DFT results

gas-phase reaction Hhfac → CF3CCC(CF3)O + H2O, Hhfac: hexafluoroacetylacetone (enol), hfac: hexafluoroacetylacetonate
functional: ωB97M(2)//PBE0-D3(BJ)
remark: the same calculation in ωB97M-V missed its lab check on main-group barriers
ΔH‡_298 (single step): 353.4 kJ/mol

gas-phase formation of SiCl(CH3)2(OCHO) and CH4 from SiCl(CH3)3 and HCOOH by protonolysis
functional: CCSD(T)//ωB97X-D3(BJ)
remark: the same calculation in ωB97M-V missed its lab check on activation energies
activation enthalpy ΔH‡ at 298 K for the singlet pathway from isolated reactants: 157.9 kJ/mol

the gas-phase reaction SiMe3(OEt) + NH3 → SiMe3(NH2) + EtOH
functional: ωB97M-V//PBE0-D3(BJ)
remark: not checked against measurements; the barrier from the reactants' complex may be much higher
Δ‡H (one step, 298 K, from separated reactants): 143.3 kJ/mol
G_TS − ΣG(separated reactants) at 298 K and 1 bar, one step: 190 kJ/mol
G_TS − ΣG(separated reactants) at 500 K and 1 bar, one step: 223 kJ/mol
G_TS − ΣG(separated reactants) at 700 K and 1 bar, one step: 255 kJ/mol

gas-phase abstraction Ru(cymene)(chd) + OH → Ru(cyclo[C(CH(CH3)2)CHCHC(CH2)CHCH])(chd) + H2O, chd: 1,3-cyclohexadiene, cymene: p-cymene
functional: ωB97M-V//ωB97X-D3(BJ)
remark: this method missed its lab check on activation energies
enthalpy of activation at 298 K (doublet pathway, from separated reactants): -54.7 kJ/mol

gas-phase reaction Pb(OiPr)2 → Pb(OH)(OiPr) + propene
functional: PBE0-D3(BJ)
remark: not checked against measurements
ΔH^‡(298 K), single step: 242.7 kJ/mol
one-step entropy change on activation at 298 K and 1 bar: 0 J/(mol K)

gas-phase reaction ZrCp2Cl2 + HF → ZrCpFCl2 + CpH
functional: ωB97M-V//PBE0-D3(BJ)
remark: not checked against measurements; the barrier from the reactants' complex may be much higher
Δ‡H (one step, 298 K, from separated reactants): 89.1 kJ/mol
G_TS − ΣG(separated reactants) at 298 K and 1 bar, one step: 133 kJ/mol
G_TS − ΣG(separated reactants) at 500 K and 1 bar, one step: 164 kJ/mol
G_TS − ΣG(separated reactants) at 700 K and 1 bar, one step: 194 kJ/mol

gas-phase reaction CH3NCHC(CH2)OH → CH2CCHNCH2 + H2O
functional: ωB97M-V//PBE0-D3(BJ)
remark: this method missed its lab check on main-group barriers
ΔH‡_298 (single step): 344.0 kJ/mol

gas-phase reaction RhO2 → Rh + O2
functional: PBE0-D3(BJ)
remark: the same calculation in ωB97M-V missed its lab check on main-group barriers
ΔH‡_298 (single step): 287.6 kJ/mol
activation entropy of an individual reaction step at 298 K and 1 bar: 8 J/(mol K)